{"formula": "CmHfTaO6", "sg": "P-1", "xc": "DFT (r2SCAN)", "V/N [Å^3/atom]": 12.8}
{"formula": "Pa3NbS4 (protactinium niobium sulfide)", "sg": "Pm-3m", "xc": "DFT (r2SCAN)", "V/N [Å^3/atom]": 19.8}
{"formula": "V2BaH5O", "sg": "I41md", "xc": "DFT (r2SCAN)", "net spin moment [μB per atom]": 0.00}
{"formula": "Tl4MoO5 (thallium molybdenum oxide)", "sg": "Cc", "xc": "DFT (r2SCAN)", "D_calc [g/cm3]": 7.03, "E_compound − E_competing phases [meV/atom]": 25, "cohesive energy [eV/atom]": 4.16}
{"formula": "La2Re2O7 (lanthanum rhenium oxide)", "sg": "Fd-3m", "xc": "DFT (r2SCAN)", "D_calc [g/cm3]": 8.55, "E_compound − E_competing phases [meV/atom]": 117, "cohesive energy [eV/atom]": 6.46}
{"formula": "Ra3(O2)F4", "sg": "P21/c", "xc": "r²SCAN+rVV10", "net spin moment [μB per atom]": 0.00}
{"formula": "cadmium hafnate (CdHfO3)", "sg": "R3c", "xc": "hybrid DFT (HSE06)", "net spin moment [μB per atom]": 0.00}
{"formula": "Mn2Rb3P2Cl", "sg": "I4mm", "xc": "r²SCAN+rVV10", "calculated smallest valence-to-conduction band separation at the same k-point [eV]": 0.54}
{"formula": "RbKPd2F6", "sg": "Pmma", "xc": "DFT (r2SCAN)", "max. atomic moment [μB]": 1.21, "magnetization [T]": 0.00, "energy of the lowest non-ferromagnetic order relative to the ferromagnetic state [meV per magnetic atom]": -377}
{"formula": "demicheleite-(I) (bismuth sulfide iodide)", "measured": "density = 6.75 g/cm³ (paraelectric phase I, X-ray density)", "xc": "r²SCAN+rVV10", "D_calc [g/cm3]": 6.59, "E_compound − E_competing phases [meV/atom]": -21, "cohesive energy [eV/atom]": 2.86}
{"formula": "ScVH4 (scandium vanadium hydride)", "sg": "I41/amd", "xc": "DFT (r2SCAN)", "net spin moment [μB per atom]": 0.30}
{"formula": "V5Co4Ge4 (vanadium cobalt germanide)", "sg": "I-42m", "xc": "DFT (r2SCAN)", "net spin moment [μB per atom]": 0.08}
{"formula": "NaLiLa2S4 (sodium lithium lanthanum sulfide)", "sg": "R-3m", "xc": "r²SCAN+rVV10", "net spin moment [μB per atom]": 0.00}
{"formula": "LiNi2RhO6 (lithium nickel rhodium oxide)", "sg": "C2/m", "case": "element: Li", "xc": "DFT (r2SCAN)", "E_hull after complete Li extraction [meV/atom]": 114}
{"formula": "Ni-Be compound Ni3Be", "sg": "P4/mmm", "xc": "DFT (r2SCAN)", "D_calc [g/cm3]": 8.00, "E_compound − E_competing phases [meV/atom]": 44, "cohesive energy [eV/atom]": 4.63, "density of states at the Fermi level [per eV per atom]": 1.30}
{"formula": "Sc3Mn2Ge3 (scandium manganese germanide)", "sg": "Cmcm", "xc": "DFT-PBE", "max. atomic moment [μB]": 2.60, "magnetization [T]": 0.00, "spin polarization ratio at the Fermi energy (absolute value) [%]": 0.0, "energy of the lowest non-ferromagnetic order relative to the ferromagnetic state [meV per magnetic atom]": -54}
{"formula": "Sc-Mn-Co compound ScMnCo4", "sg": "F-43m", "xc": "DFT (r2SCAN)", "V/N [Å^3/atom]": 13.0}
{"formula": "VSr2O3Cl", "sg": "P4/nmm", "xc": "DFT (r2SCAN)", "remark": "the magnetic order is undecided", "max. atomic moment [μB]": 1.46, "magnetization [T]": 0.00, "spin polarization ratio at the Fermi energy (absolute value) [%]": 0.0, "energy of the lowest non-ferromagnetic order relative to the ferromagnetic state [meV per magnetic atom]": -1}
{"formula": "rhodochrosite (manganese(II) carbonate)", "xc": "spin-polarised G0W0 from r²SCAN", "lowest empty d level relative to the conduction band minimum (G0W0 on top of r²SCAN) [eV]": 0.00}
{"formula": "Ba2La2Th2O9 (barium lanthanum thorium oxide)", "sg": "C2/m", "xc": "hybrid DFT (HSE06)", "calculated smallest valence-to-conduction band separation at the same k-point [eV]": 5.17}
{"formula": "scandium oxybromide (ScOBr)", "sg": "Pmmn", "xc": "hybrid DFT (HSE06)", "calculated band gap [eV]": 4.81}
{"formula": "TiMnSb2 (titanium manganese antimonide)", "sg": "P-3m1", "xc": "DFT (r2SCAN)", "V/N [Å^3/atom]": 21.8}
{"formula": "CsTaI6 (cesium tantalum iodide)", "sg": "R-3", "xc": "rev-vdW-DF2", "remark": "the crystal is unstable", "reaction energy for release of solid iodine [eV per I atom]": 0.42}
{"formula": "WB3P5", "sg": "P63mc", "xc": "DFT (r2SCAN)", "net spin moment [μB per atom]": 0.00}